Task: estimate the r²SCAN on r²SCAN+rVV10 geometries result for a surface Cu atom (bonded to H and 9 Cu, and to Ge of the adsorbate; 0.1 Å above the adsorbate-free surface's top heavy atom; one of 2 alike) beside intact adsorbed Ge2H6 on bare (111)-oriented copper surface (coverage = 1.14/nm2) (remark: partly dissociated, with a bond stretched by over 18%; at best metastable, as a reacted form is lower).
Answer: ground-state QTAIM charge of Cu 0.03 e and Bader charge of Cu with the core hole (hole charge included) 0.54 e